DFT results

EuGe2-type calcium disilicide (space group No. 164)
functional: PBEsol
electronic DOS in a window of about ±0.2 eV centered on the Fermi energy: 0.190 states/eV per atom
Fermi velocity averaged over the Fermi surface: 6.447 10⁵ m/s

Nb₃VC₂N₂ (112̄0) surface (space group No. 187), thickness t = 7.3 Å
functional: PBE
electronic DOS in a window of about ±0.2 eV centered on the Fermi energy: 0.480 states/eV per atom